At the r2SCAN+rVV10 level, amorphous Si0.67Li0.33O1.505 (remark: a learned potential made the glass) shows a density (d) of 2.354 g/cm³, a Young's modulus (Y) of 70.5 GPa, an average coordination number of the cations of 3.91, an avg. bond length of 1.737 Å and an E_form of -2.86 eV per atom. According to r2SCAN+rVV10, amorphous Si83Y17 oxide (remark: a learned potential made the glass) has a density (d) of 2.799 g/cm³, a Young's modulus (Y) of 76.5 GPa, an average coordination number of the cations of 4.33, an avg. bond length of 1.779 Å and an E_form of -3.11 eV per atom. At the r2SCAN+rVV10 level, amorphous Si0.85B0.15O1.925 (remark: a learned potential made the glass) shows a density (d) of 2.126 g/cm³, a Young's modulus (Y) of 53.6 GPa, an average coordination number of the cations of 3.85, an avg. bond length of 1.591 Å and an E_form of -2.92 eV per atom. At the DFT (r2SCAN) level, amorphous Fe74B20Ta6 (remark: a learned potential made the glass) shows a density (d) of 8.271 g/cm³, an avg. bond length of 2.496 Å and an E_form of 0.0202 eV per atom. According to r2SCAN+rVV10, amorphous La51Al34Zr15 oxide (remark: a learned potential made the glass) has a density (d) of 5.336 g/cm³, a Young's modulus (Y) of 100 GPa, an average coordination number of the cations of 5.91, an avg. bond length of 2.263 Å and an E_form of -3.58 eV per atom. At the r2SCAN+rVV10 level, amorphous Hf0.51Ti0.33Y0.16O1.92 (remark: a learned potential made the glass) shows a density (d) of 7.134 g/cm³, a Young's modulus (Y) of 141 GPa, an average coordination number of the cations of 6.30, an avg. bond length of 2.102 Å and an E_form of -3.62 eV per atom. According to r2SCAN+rVV10, amorphous Ge0.37As0.28Te0.05S0.3 (remark: a learned potential made the glass) has a density (d) of 4.238 g/cm³, a Young's modulus (Y) of 36.6 GPa, a ⟨CN⟩ of 3.03, an avg. bond length of 2.412 Å and an E_form of -0.0582 eV per atom. At the r2SCAN+rVV10 level, amorphous Si0.48Te0.23Se0.29 (remark: a learned potential made the glass) shows a density (d) of 3.627 g/cm³, a Young's modulus (Y) of 28.1 GPa, a ⟨CN⟩ of 2.97, an avg. bond length of 2.391 Å and an E_form of -0.127 eV per atom. According to r2SCAN+rVV10, amorphous La0.5Sr0.5O1.25 (remark: a learned potential made the glass) has a density (d) of 5.208 g/cm³, a Young's modulus (Y) of 57.0 GPa, an average coordination number of the cations of 5.53, an avg. bond length of 2.461 Å and an E_form of -3.28 eV per atom. At the r2SCAN+rVV10 level, amorphous Y0.68Zr0.18Ta0.14O1.73 (remark: a learned potential made the glass) shows a density (d) of 5.733 g/cm³, a Young's modulus (Y) of 112 GPa, an average coordination number of the cations of 6.31, an avg. bond length of 2.222 Å and an E_form of -3.70 eV per atom. At the r2SCAN+rVV10 level, amorphous La0.53Nb0.33Ti0.14O1.9 (remark: a learned potential made the glass) shows a density (d) of 5.419 g/cm³, a Young's modulus (Y) of 80.0 GPa, an average coordination number of the cations of 6.48, an avg. bond length of 2.285 Å and an E_form of -3.44 eV per atom. At the r2SCAN+rVV10 level, amorphous As0.41Se0.59 (remark: a learned potential made the glass) shows a density (d) of 4.465 g/cm³, a Young's modulus (Y) of 15.4 GPa, a ⟨CN⟩ of 2.42, an avg. bond length of 2.428 Å and an E_form of -0.0386 eV per atom.